optB88-vdW//rev-vdW-DF2 predicts that Co(EtCp)2 adsorbed on Si-terminated CoSi2(111) precovered with 6.1 Co per nm² (1.49 nm² cell) (remark: the same calculation in rev-vdW-DF2 missed its lab check on clean surfaces) has a chemisorption or physisorption energy (negative if bound) of -2.09 eV.